First-principles data

| Crystal | Space group | System | Functional | Result |
|---|---|---|---|---|
| Sc2Ge2S5 | P-3m1, #164 | - | hybrid DFT (HSE06) | calculated E_g 1.49 eV |
| Ge3Si(11-20) surface | R3m, #160 | 12.0 Å film, hydrogen-capped | HSE06@PBE | calculated lowest direct bandgap 1.499 eV |